Simulation summary

According to r²SCAN, Li₅Cd₂O₄ in P2/c has an electronic contribution to the dielectric constant from r2SCAN of 4.06.

At the r²SCAN level, Cs2NaInCl6 in Fm-3m shows an electronic contribution to the dielectric constant from r2SCAN of 2.81.

At the r²SCAN level, LaAcO₂Te in Cmmm shows an electronic contribution to the dielectric constant from r2SCAN of 5.85.

At the r²SCAN level, double perovskite Pb₂MgTeO₆ in Fm3̄m shows an electronic contribution to the dielectric constant from r2SCAN of 5.12.

According to r²SCAN, β-GaO(OH) has an electronic contribution to the dielectric constant from r2SCAN of 3.72.

At the r²SCAN level, NaIn(CO₃)₂ in R3̄ shows an electronic contribution to the dielectric constant from r2SCAN of 2.72.

At the r²SCAN level, ZnGa2TiN4 in P3m1 shows an electronic contribution to the dielectric constant from r2SCAN of 8.05.

According to r²SCAN, CsTlCl₂ in Fm3̄m has an electronic contribution to the dielectric constant from r2SCAN of 3.70.

At the r²SCAN level, SrLa₄Ti₄O₁₅ in P3̄c1 shows an electronic contribution to the dielectric constant from r2SCAN of 5.52.

According to r²SCAN, CaMgGe in P4/nmm has an electronic contribution to the dielectric constant from r2SCAN of 15.34.

According to r²SCAN, RbIO₃ in R3m has an electronic contribution to the dielectric constant from r2SCAN of 3.31.

According to r²SCAN, YSeCl in Pmmn has an electronic contribution to the dielectric constant from r2SCAN of 4.54.

According to r²SCAN, Cs₂Zr₃O₇ in P1̄ has an electronic contribution to the dielectric constant from r2SCAN of 3.41.

According to r²SCAN, LaSi₃N₅ in P2₁2₁2₁ has an electronic contribution to the dielectric constant from r2SCAN of 4.98.

According to r²SCAN, K2W2O7 in P21/c has an electronic contribution to the dielectric constant from r2SCAN of 3.80.

At the r²SCAN level, K2NaBP2 in C2/m shows an electronic contribution to the dielectric constant from r2SCAN of 4.14.

According to r²SCAN, NaSbF4 in P2/c has an electronic contribution to the dielectric constant from r2SCAN of 2.12.

At the r²SCAN level, LaF₃ in Pmmn shows an electronic contribution to the dielectric constant from r2SCAN of 2.98.

According to r²SCAN, RbHg2PBr2 in P-4m2 has an electronic contribution to the dielectric constant from r2SCAN of 5.63.

At the r²SCAN level, CsBr3 in Pnma shows an electronic contribution to the dielectric constant from r2SCAN of 3.48.

According to r²SCAN, PN₂H in Cc has an electronic contribution to the dielectric constant from r2SCAN of 3.59.

According to r²SCAN, CaCd₂Sb₂ in P3̄m1 has an electronic contribution to the dielectric constant from r2SCAN of 13.34.

According to r²SCAN, KLiZnO₂ in C2/m has an electronic contribution to the dielectric constant from r2SCAN of 3.15.

According to r²SCAN, Tl₃MoO₃F₃ in R3 has an electronic contribution to the dielectric constant from r2SCAN of 4.06.

According to r²SCAN, KLaSe₂ in R3̄m has an electronic contribution to the dielectric constant from r2SCAN of 4.85.

According to r²SCAN, VO(PO4) in P4/n has an electronic contribution to the dielectric constant from r2SCAN of 4.43.

According to r²SCAN, SrGe₂S₅ in Fd3̄m has an electronic contribution to the dielectric constant from r2SCAN of 4.87.

According to r²SCAN, LiGeBr₃ in P6₃ has an electronic contribution to the dielectric constant from r2SCAN of 4.50.

According to r²SCAN, LiC2O2 in I-4 has an electronic contribution to the dielectric constant from r2SCAN of 3.11.

According to r²SCAN, RbAsH₂ in C2 has an electronic contribution to the dielectric constant from r2SCAN of 3.27.

According to r²SCAN, Tl₅Se₂I in I4/mcm has an electronic contribution to the dielectric constant from r2SCAN of 11.18.

According to r²SCAN, Cs₂Sn₂O₃ in R3m has an electronic contribution to the dielectric constant from r2SCAN of 3.79.